DFT results

| Compound | Symmetry | System | Theory | Result |
|---|---|---|---|---|
| TiMo2 | Fmmm | (010) surface, 4.6 Å film | LDA | mean density of states in a window of roughly ±0.2 eV centred on EF 1.562 states/eV per atom |
| trigonal Sn3S4Se2 | P3m1, no. 156 | - | PBE+D3 | computed band gap Eg 0.8 eV |
| rhombohedral Sc2InAlO6 | R3, no. 146 | - | MACE-MPA-0 (machine-learned potential) | E_f -3.0 eV atom⁻¹ |
| 1T-NbS2 | P-3m1 | sheet, 5 layers | PBE+D3(BJ) | mean nearest-neighbour (NN) spacing 2.470 Å; distance between the outermost atomic planes 26.07 Å; mean interlayer spacing ⟨d⟩ 5.739 Å |